Computed values

Within r2SCAN+rVV10, HNMe2 adsorbed on α-cristobalite SiO2(101) with 4.9 Cl per nm² (molecular adsorption, coverage 0.61 nm⁻²) is found to have an E_def(surface) of 0.04 eV, an energy cost of distorting the adsorbate from its free geometry to its adsorbed geometry of 0.00 eV, an interaction energy of the deformed adsorbate and surface of -0.38 eV and an Ec^nl contribution to E_ads of -0.23 eV.

Sn(NMe2)4 adsorbed on Si(111), with one Cl on each top Si atom (coverage 0.87 per nm², intact) was studied in r2SCAN+rVV10, where its E_def(surface) equals 0.01 eV, its energy cost of distorting the adsorbate from its free geometry to its adsorbed geometry equals 0.12 eV, its interaction energy of the deformed adsorbate and surface equals -0.70 eV and its Ec^nl contribution to E_ads equals -0.52 eV.

NO/β-Si3N4(0001) (clean surface) (molecular adsorption, coverage 0.67 nm⁻²) was studied in r2SCAN+rVV10 (remark: the surface is metastable, as it has a lower form), where its E_def(surface) equals 2.87 eV, its energy cost of distorting the adsorbate from its free geometry to its adsorbed geometry equals 1.10 eV, its interaction energy of the deformed adsorbate and surface equals -6.16 eV, its Ec^nl contribution to E_ads equals -0.16 eV, its change in vibrational zero-point energy (ZPE) due to adsorption equals 0.11 eV and its highest harmonic wavenumber of the adsorbate equals 1365 cm^-1.

Ru(EtCp)2 adsorbed on hydroxylated β-Ga2O3(010), with 5.8 terminal OH and 5.8 bridging OH per nm² (molecular adsorption, coverage 0.73 nm⁻²) was studied in r2SCAN+rVV10, where its E_def(surface) equals 0.09 eV, its energy cost of distorting the adsorbate from its free geometry to its adsorbed geometry equals 0.02 eV, its interaction energy of the deformed adsorbate and surface equals -1.18 eV and its Ec^nl contribution to E_ads equals -0.68 eV.